Calculated properties

Zr2PtGa3 (P63/mmc), neutral Zr-on-Pt antisite, 36-atom cell | DFT (r2SCAN) | near-Fermi-level density of states (DOS, window half-width ≈ 0.4 eV) 0.730 states/eV per atom
YScIn2N4 (110) surface (#99), 9.4 Å film | DFT-PBEsol | computed minimum direct band gap 0.768 eV
LiSrAs (010) surface (#62), 6.7 Å film | hybrid DFT (HSE06) | VBM depth below vacuum 3.6 eV
TaMoIr2 (#123), platinum substituting for iridium, 1 in 16 | MACE-MPA-0 (machine-learned potential) | energy of substitution -0.2 eV